Calculated properties

At the r²SCAN level, tantalum platinum germanide (TaPtGe) (P2₁/m) shows a B0 of 194 GPa.
According to GGA-PBEsol, VMo₅ intermetallic (Cmmm) has a B0 of 268 GPa.
According to PET-MAD-S 1.6 (machine-learned potential), Fr2AgBr6 (Fm-3m) has a B0 of 21 GPa.
According to GGA-PBEsol, ScRuIn₅ intermetallic (P4/mmm) has a B0 of 85 GPa.
At the PET-MAD-S 1.6 (machine-learned potential) level, indium gold antimonide (In₄AuSb₅) (R-3m) shows a B0 of 49 GPa.
According to PET-OMat-S (machine-learned potential), strontium nickel oxide (Sr₃NiO) (Pm-3m) has a B0 of 34 GPa.
At the PET-OMat-S (machine-learned potential) level, VCo₅Ga₆ intermetallic (Immm) shows a B0 of 158 GPa.
According to PET-OMat-S (machine-learned potential), Sc₅HfAg₄ intermetallic (P4/mmm) has a B0 of 78 GPa.
At the r²SCAN level, AlZnCo₂Pd₂Ti₂ (P-4m2) shows a B0 of 183 GPa.
According to MACE-MPA-0 (machine-learned potential), Be₃Cd₅S₇Te (Cm) has a B0 of 53 GPa.
At the GGA-PBEsol level, Ru₃Mo₄ intermetallic (I4/mmm) (with the lattice vectors of W₃Mo₄) shows a B0 of 207 GPa.
At the CHGNet 0.3.0 (machine-learned potential) level, BeMg₃N₂O (P4/mmm) shows a B0 of 118 GPa.